Computed values

orthorhombic Br4Cs2Mn (Pnma, No. 62)
functional: r2SCAN+U+rVV10
hole effective mass along [010]: 0.55 m0
m*h,a: 13 m0

rhombohedral Hf2InO12P3 (R-3c, No. 167)
functional: r2SCAN
Bader volume averaged over In sites: 30.1 Å3
Bader volume averaged over Hf sites: 9.9 Å3
Bader volume averaged over P sites: 2.7 Å3
Bader volume averaged over O sites: 16.7 Å3